Computed values

Task: estimate the HSE result for interstitial titanium in alpha-beryllium oxide (remark: the guest may have taken a host atom's site).
Answer: shortest Ti–O separation, defect charge +3 1.83 angstrom, shortest Ti–O separation, defect charge +2 1.88 angstrom and shortest Ti–O separation, defect charge 0 1.96 angstrom